Formula & Symmetry & System & Theory & Remark & Result \\
\hline
FePO & #14 & - & DFT-LDA & - & magnetic moment per atom 0.33 μB/atom \\
Cu2ZnGeTe4 & I-4 & -0.5% biaxial strain in the (110) plane & GGA-PBEsol & - & energy relative to the unstrained structure 0.420 meV per atom; mean in-plane stress σ$_{∥}$ (positive = tensile) -0.517 GPa \\
Na$_{2}$BaP$_{2}$ & #139 & - & GGA-PBEsol & - & G$_{VRH}$ 27.34 GPa; Young's modulus (Voigt–Reuss–Hill average) 66.25 GPa; elastic constant C$_{11}$ 83.44 GPa; elastic constant C$_{12}$ 20.14 GPa; elastic constant C$_{13}$ 18.77 GPa; elastic constant C$_{33}$ 64.77 GPa \\
Ta$_{6}$GaSi & #200 & - & HISS & - & DOS within ~0.2 eV of E$_{F}$ 0.999 states/eV per atom \\
C54 titanium disilicide & #70 & -2.4% biaxial strain in the (001) plane & HSE & - & DOS within ~0.2 eV of E$_{F}$ 0.287 states/eV per atom; energy relative to the unstrained structure 18.25 meV per atom; mean in-plane stress σ$_{∥}$ (positive = tensile) -9.552 GPa \\
BaAuSi & #194 & - & r2SCAN+SOC & - & DOS within ~0.2 eV of E$_{F}$ 0.700 states/eV per atom \\
RbTaF$_{3}$ & #221 & -2.25% biaxial strain in the (001) plane & HSE & doubtful & energy relative to the unstrained structure 2.449 meV per atom \\
SrGa$_{4}$O$_{7}$ & #15 & +1.5% uniaxial strain along [010] & r2SCAN+D3(BJ)-ATM & - & min. optical phonon freq. at Γ (imag. as negative) 73.65 1/cm; orientationally averaged electronic relative permittivity ε$_{r}$,∞ 3.111; directionally averaged long-wavelength refractive index 1.764 \\
Sr4Sb2O & I4mm & - & GGA-PBEsol & doubtful & orientationally averaged electronic relative permittivity ε$_{r}$,∞ 8.688; directionally averaged long-wavelength refractive index 2.947 \\
BaAgAl & P4/nmm & - & r²SCAN & - & DOS within ~0.2 eV of E$_{F}$ 0.901 states/eV per atom; intraband plasma frequency ω$_{p}$ (isotropic average) 3.514 eV; ħω_p,ab 4.142 eV; c-axis unscreened plasma energy 1.650 eV; directionally averaged resistivity–mean free path product 16.89 10⁻¹⁶ Ω m²; basal-plane resistivity scaling figure of merit (ρ$_{0λ}$) 12.25 10⁻¹⁶ Ω m² \\
Pd$_{5}$SnSe$_{2}$ & #139 & - & r2SCAN+D3(BJ) & - & DOS within ~0.2 eV of E$_{F}$ 0.404 states/eV per atom \\
PdNiGe & #129 & - & GGA-PBEsol & - & DOS within ~0.2 eV of E$_{F}$ 0.167 states/eV per atom; intraband plasma frequency ω$_{p}$ (isotropic average) 3.353 eV; ħω_p,ab 3.404 eV; c-axis unscreened plasma energy 3.251 eV; directionally averaged resistivity–mean free path product 27.46 10⁻¹⁶ Ω m²; basal-plane resistivity scaling figure of merit (ρ$_{0λ}$) 25.80 10⁻¹⁶ Ω m² \\
ZrHf$_{2}$S$_{2}$Se$_{4}$ & #156 & - & rVV10 & without LO-TO splitting & highest phonon wavenumber at q = 0 (without LO–TO splitting) 305 1/cm \\
BaCuAuF$_{6}$ & #5 & - & HSE03 & - & calculated band-gap energy 2.25 eV \\
CdZn$_{4}$S$_{5}$ & #160 & - & HISS & without LO-TO splitting & highest phonon wavenumber at q = 0 (without LO–TO splitting) 357 1/cm \\
NbNi$_{2}$Si$_{3}$ & #115 & on the lattice of VNi2Si3 & r2SCAN+rVV10 & - & DOS within ~0.2 eV of E$_{F}$ 0.410 states/eV per atom \\